Computed values

PBEsol predicts that the (1-11) surface plane of triclinic Ba8Sr7Bi8In8IrO48 (P1) has a surface energy γ of 0.8 J/m².
r²SCAN+rVV10 gives orthorhombic Ag3AsS4 (Pmn2_1) a ρ of 5.01 g cm⁻³, an E_compound − E_competing phases of 11 meV/atom and an E_coh per atom of 3.23 eV per atom.
r²SCAN+rVV10 predicts that NaNb6Se8 (P-3) has a modulus of elasticity in shear of 53 GPa and a modulus of elasticity of 133 GPa.
derived from HSE06, and from the study of doping limits (r²SCAN+rVV10, against HSE06's band edges) gives tetragonal AgHg2GaS4 (I-42m) a width of the Fermi-level window between the doping limits of 0.77 eV.
HSE06 predicts that orthorhombic InAsTe3 (Cmc2_1) has a band gap Eg of an isolated single layer at the HSE06 level of 0.93 eV.
r²SCAN+rVV10 gives orthorhombic Li3SbS4 (Pmn2_1) a modulus of elasticity in shear of 14 GPa and a modulus of elasticity of 36 GPa.
r2SCAN predicts that the (10-10) surface plane of hexagonal K2ZrSi3O9 (P6_3/m) has an ionization energy of 6.5 eV.
r²SCAN+rVV10 gives orthorhombic Ba3ZnB5O10(PO4) (Pmn2_1) a ρ of 4.39 g cm⁻³, an E_compound − E_competing phases of 2 meV/atom and an E_coh per atom of 6.34 eV per atom.